Calculated properties

Formula, Case, Method, Remark, BE(C 1s) relative to the Fermi edge with single-line experimental calibration [eV]
clean cubic TaN(100) in a distorted geometry, "C atom (bonded to 2 H and C, and to Ta of the surface; one of 2 alike) of intact adsorbed C2H4, coverage 0.65 per nm²", PBEsol ΔSCF on r2SCAN+rVV10 geometries, "its lab check passed, but had no case like this; the thin slab distorts; the surface is metastable, as it has a lower form; the slab is probably too thin, so it may be 0.4 eV off", 283.23